Computed values

- Ba₃SnTe₄ in Pmm2: SevenNet-0 (machine-learned potential) formation energy -1.46 eV/atom
- V₆WSi in Pm3̄: PBEsol formation energy -0.24 eV/atom
- Y₄BiSbS₄ in P4/mmm: HSE06 (remark: doubtful: it includes the strain energy of another functional's geometry) formation energy -1.46 eV/atom
- Ca₄P₂ClI in R3̄m: r2SCAN formation energy -1.80 eV/atom
- InAs in P6̄m2: HSE06 formation energy 0.32 eV/atom; vs lab value: InAs (F-43m): formation enthalpy -58.6 kJ/mol (298 K)
- Sr₂Co₂O₅ in P4/mmm: LDA (remark: doubtful: it includes the strain energy of another functional's geometry) formation energy -2.09 eV/atom
- Sc₂Ti₂BiSb in I4mm: r2SCAN formation energy -0.64 eV/atom
- Ta₃WC₃ in R3m: PBEsol formation energy -0.42 eV/atom
- Ca₂USb₂O₁₀ in C2/m: PBEsol formation energy -2.25 eV/atom
- NiAg in Pmma, magnetic ordering: ferromagnetic: TM (remark: doubtful: it includes the strain energy of another functional's geometry) formation energy 0.30 eV/atom
- Ge₂ZnO₃ in P2₁/m: r2SCAN+rVV10 formation energy -1.21 eV/atom
- Zr₂WTiTe₈ in C2/m: rev-vdW-DF2 formation energy -0.57 eV/atom
- Pb4S3Te in Amm2: SCAN (remark: doubtful: it includes the strain energy of another functional's geometry) formation energy -0.51 eV/atom
- BaCaZnSe3 in P1, P1 order with 61% unlike pairs: MACE-MPA-0 (machine-learned potential) formation energy -1.55 eV/atom
- GaAlNP in Pmn2₁: r2SCAN+D3(BJ) formation energy -0.59 eV/atom
- ordered ScSi₀.₂₅Ge₀.₇₅ in P1̄, P1̄-type order, 50% pairs of dissimilar atoms: TM (remark: doubtful: it includes the strain energy of another functional's geometry) formation energy -0.93 eV/atom